{"compound": "orthorhombic Hf2TiGeO8", "space_group": "Cmmm", "system": "In_Ge, sublattice concentration 1/4", "method": "PBEsol", "substitution energy E_sub [eV]": 1.68}
{"compound": "triclinic Zn2Cd3HgS4Se2", "space_group": "P1", "method": "PET-OMat-S (machine-learned potential)", "bulk elastic modulus [GPa]": 53}
{"compound": "Mg2GeSi2O8", "space_group": "C2/m", "system": "neutral Mg vacancy, 26-atom cell", "method": "DD-r2SCANH", "calculated maximum bandgap in the neighbourhood of the Fermi energy [eV]": 4.680, "calculated ε(lowest unoccupied) − ε(highest occupied) [eV]": 4.680, "total spin magnetic moment of the cell [μ_B]": 2, "highest spin moment of any atom [μ_B]": 0.775}
{"compound": "stannite Cu2HgGeS4", "space_group": "I-42m", "system": "Na substituting for Ge, 1 in 4", "observed": "undoped Cu2HgGeS4 (high-temperature orthorhombic, Pmn21): band gap = 1.6 eV", "method": "HSE06", "remark": "doubtful: the run may have ended in a false, metastable or unconverged electronic or spin state", "calculated maximum bandgap in the neighbourhood of the Fermi energy [eV]": 0.855, "calculated ε(lowest unoccupied) − ε(highest occupied) [eV]": 0.000, "total spin magnetic moment of the cell [μ_B]": 1, "highest spin moment of any atom [μ_B]": 0.098}
{"compound": "tetragonal YMn2Si2", "space_group": "I4/mmm", "system": "(100) surface plane, 3.8 Å slab", "method": "HSE06", "electronic DOS in a window of about ±0.2 eV centered on the Fermi energy [states/eV per atom]": 0.374, "highest spin moment of any atom [μ_B]": 3.880}
{"compound": "antiperovskite tetracobalt nitride", "system": "Cd_Co (14-fold site), x_Cd = 3.12%", "method": "PBEsol+DMFT", "maximum dynamically screened moment of a d shell in the paramagnetic state [μ_B]": 1.747, "max. d-shell μ_inst [μ_B]": 1.910}
{"compound": "tetragonal LaNiGa3", "space_group": "I4mm", "system": "Ba_La, sublattice concentration 1/5", "method": "PBEsol", "substitution energy E_sub [eV]": 1.40}
{"compound": "zinc-blende BePo", "space_group": "F-43m", "system": "(110) surface, 8.2 Å film", "method": "HSE06", "calculated minimum direct energy gap [eV]": 2.671}
{"compound": "trigonal Y6GaSb2", "space_group": "P31m", "system": "Ga_Sb^×, 27-atom cell, μi = μi(pure element)", "method": "r2SCAN", "formation energy [eV]": 1.46}
{"compound": "tetragonal Sc4Rh5In", "space_group": "P4/mmm", "method": "PBEsol", "formation energy [eV/atom]": -0.91}
{"compound": "monoclinic Mn4SnO8", "space_group": "C2/m", "method": "N12-SX", "remark": "not the ground state", "calculated maximum bandgap in the neighbourhood of the Fermi energy [eV]": 2.581, "calculated ε(lowest unoccupied) − ε(highest occupied) [eV]": 2.581, "highest spin moment of any atom [μ_B]": 3.623}
{"compound": "tetragonal WRuNi2", "space_group": "I-4m2", "method": "HSE06", "electronic DOS in a window of about ±0.2 eV centered on the Fermi energy [states/eV per atom]": 0.479, "average band velocity magnitude at EF [10⁵ m/s]": 4.864}
{"compound": "Ti2CrIr", "space_group": "Fm-3m", "method": "PBEsol", "magnetic moment [μB/atom]": 0.15}
{"compound": "RuCo6Rh2", "space_group": "Immm", "method": "TM", "remark": "doubtful: it includes the strain energy of another functional's geometry", "E_mix (ref. RuRh8 and RuCo8, both I4/mmm) [meV atom⁻¹]": 110.7}
{"compound": "Pb2CdS3", "space_group": "Immm", "method": "HSE06@PBE", "calculated E_gap [eV]": 1.09}
{"compound": "monoclinic ordered HfS1.5Te0.5", "space_group": "Pm", "method": "HSE06+D3", "volume per atom [Å³/atom]": 25.2}